Computed values

DFT-r2SCAN run on Gd₂CuO₄ (gadolinium cuprate) [Cmce] finished: E_form = -2.88 eV atom⁻¹